Calculated properties

CdHgSe$_2$ in P3m1, under uniaxial strain of +2.4% in the [1-100] direction by PBE → lattice parameter a 4.480 Å, unit-cell parameter c 7.164 Å, density 6.395 g cm⁻³, average distance from each atom to its closest neighbor 2.702 Å, shortest center-to-vertex distance in the Hg coordination polyhedron 2.713 Å, distance from Hg to its farthest first-shell neighbor 2.723 Å
WMoS$_4$, freestanding sheet by MS2 → calculated smallest direct gap 1.839 eV
chalcopyrite copper gallium telluride by PBEsol → volume 27 Å³/atom
β-tin, ε$_{biax}$ = +2% in the (001) plane by PBEsol → (001) out-of-plane strain -1.265 %
TaWS$_4$ in P-6m2 by rSCAN (remark: doubtful: it includes the strain energy of another functional's geometry) → ΔH$_f$ -1.1 eV atom⁻¹
ZnS (zinc(II) sulfide) in P3m1, shear strain of +4.5% between the [1-100] and [11-20] directions by PBE → total energy per atom referenced to zero strain 4.298 meV/atom, τ$_{shear}$ 1.544 GPa
AlB3N3P in Cm by HSE06@PBE → calculated smallest direct gap 1.869 eV
MgZn$_4$O$_5$ in C2/m, under uniaxial strain of +2.25% in the [001] direction by r2SCAN → distance from O to its farthest first-shell neighbor 2.154 Å, average transverse strain -0.566 %